Calculated properties

| crystal | symmetry | system | theory | remark | result |
|---|---|---|---|---|---|
| In2Al2NP3 | Pmm2 | - | rVV10 | without LO-TO splitting | ω_max(Γ) 613 cm⁻¹ |
| Sr3BaS4 (strontium barium sulfide) | Cmmm | - | PBEsol | without LO-TO splitting | ω_max(Γ) 250 cm⁻¹ |
| InGeTe2 | R-3m | +1.5% biaxial strain in the (0001) plane | PET-OMAD-S (machine-learned potential) | - | atomic volume 27.7 Å³/atom |
| Lu6TeS12 | R-3 | - | r2SCAN | - | formation energy from the elements -1.75 eV per atom |